First-principles data

vdW-DF-cx+U run on ordered Cd₀.₅Zn₀.₅O in R3m (remark: doubtful: the gap is so narrow that the bands may be inverted) finished: electron effective mass m* = 0.07 m_e
DFT (PBEsol) run on SrPbTi₂O₆ (strontium lead titanium oxide) in Pmm2, ε_biax = -1.5% in the (010) plane (remark: doubtful) finished: electron effective mass m* = 0.64 m_e
rev-vdW-DF2 run on LiScF4 in R-3m (remark: doubtful) finished: electron effective mass m* = 7.94 m_e
DFT (r2SCAN) run on 2H delafossite silver indium oxide (remark: doubtful: the differences between the cells may be largely numerical noise or rounding) finished: electron effective mass m* = 0.30 m_e
rSCAN run on cadmium iodide, isolated sheet finished: electron effective mass m* = 0.47 m_e
rev-vdW-DF2 run on Bi₃GeSbSe₇ in P3m1 (remark: doubtful: the gap is so narrow that the bands may be inverted) finished: electron effective mass m* = 0.13 m_e
DFT (PBEsol) run on ordered Mg₀.₅Cd₀.₅SnO₃ in R3, uniaxial strain ε = +3% along [0001] finished: electron effective mass m* = 0.22 m_e
vdW-DF-cx run on ordered Cs₀.₅Rb₀.₅GeBr₃ in P4/mmm, with the lattice vectors of CsRbSn₂Br₆ finished: electron effective mass m* = 0.22 m_e
DFT (r2SCAN) run on N₈Si₃Zr₃ in P31c finished: electron effective mass m* = 1.67 m_e
DFT (PBE) run on quartz-type beryllium fluoride in P3₁21 finished: electron effective mass m* = 0.67 m_e
DFT (PBE) run on ordered Cd₀.₂₅Zn₀.₇₅O in P-4m2 (remark: doubtful: the gap is so narrow that the bands may be inverted) finished: electron effective mass m* = 0.06 m_e
DFT (PBEsol) run on Mg₆ZnO₇ (magnesium zinc oxide) in R-3m, ε_biax = -0.75% in the (10-10) plane finished: electron effective mass m* = 0.43 m_e
DFT (PBE) run on ordered Sn₀.₅Ge₀.₅Se₀.₅Te₀.₅ in R3m, ε_biax = +1% in the (11-20) plane (remark: doubtful) finished: electron effective mass m* = 0.38 m_e
DFT (PBE) run on ordered Ba₀.₅Ca₀.₅TiO₃ in P4mm, ε_biax = +3% in the (001) plane (remark: doubtful) finished: electron effective mass m* = 0.67 m_e
optB88-vdW run on CdS₃Se₃Zn₅ in P3m1, [1-100]–[11-20] shear strain: +2.25% finished: electron effective mass m* = 0.11 m_e
DFT (r2SCAN) run on Sr2PbTiO6 in P4/mmm finished: electron effective mass m* = 0.22 m_e
DFT (r2SCAN) run on CdPbSSe in P3m1, uniaxial strain ε = +1% along [11-20] (remark: doubtful) finished: electron effective mass m* = 0.28 m_e
DFT (PBE) run on YScIn₂N₄ (yttrium scandium indium nitride) in Fmmm, uniaxial strain ε = +1.5% along [010] finished: electron effective mass m* = 0.18 m_e
WC run on ferroelectric orthorhombic hafnium oxide, ε_biax = +1.6% in the (010) plane (remark: doubtful) finished: electron effective mass m* = 1.71 m_e
DFT (r2SCAN) run on ordered PbZr₀.₅Ti₀.₅O₃ in P4mm (remark: doubtful) finished: electron effective mass m* = 1.10 m_e
DFT (PBE) run on Cd4ZnTe5 in Imm2, -3% biaxial strain in the (001) plane finished: electron effective mass m* = 0.06 m_e
rSCAN run on ordered Ga₁.₅Al₀.₅O₃ in Cm finished: electron effective mass m* = 0.28 m_e
RPBE run on ordered ZrCoSb₀.₇₅As₀.₂₅ in P-43m (remark: doubtful) finished: electron effective mass m* = 1.97 m_e
DFT (r2SCAN) run on LuYAl₂O₆ (lutetium yttrium aluminum oxide) in R32, P = 1.5 GPa finished: electron effective mass m* = 1.12 m_e
DFT (PBE) run on GaAlN2 in P3m1, -1.2% biaxial strain in the (0001) plane finished: electron effective mass m* = 0.24 m_e
DFT (LDA) run on germanium nitride in P31c, ε = +3.6% along [0001], all other strain components zero finished: electron effective mass m* = 0.25 m_e
r2SCAN+D3(BJ) run on sodium bismuth sulfide in R-3m, ε_biax = +0.8% in the (0001) plane finished: electron effective mass m* = 0.27 m_e
DFT (PBE) run on tin dioxide in I4/m finished: electron effective mass m* = 0.30 m_e; vs experimental value: SnO2 (P42/mnm): electron mass = 0.3 m_e (density-of-states)
AM05 run on lead-tin yellow type I (Pb₂SnO₄) in P4₂/mbc, P = 4 GPa finished: electron effective mass m* = 0.28 m_e
DFT (r2SCAN) run on ordered Sc₀.₅In₀.₅N in P4/mmm, uniaxial strain ε = +1% along [110] finished: electron effective mass m* = 0.13 m_e
GFN1-xTB (tight binding) run on 14H-silicon carbide, ε_biax = -1.6% in the (0001) plane finished: electron effective mass m* = 0.64 m_e; vs experimental value: unstrained SiC (phase not stated): electron mass = 0.6 m_e
DFT (PBEsol) run on trigonal yttrium oxyfluoride, ε_biax = -1.2% in the (0001) plane finished: electron effective mass m* = 1.31 m_e